Simulation summary

Within DFT (PBEsol), a Cu(Mn)^{0} center in MnCuSeTe [Cm, monoclinic] (32-atom cell) is found to have an average outward movement of the atoms coordinating the defect site of -0.073 Å and a largest atomic shift in the host crystal of 0.094 Å.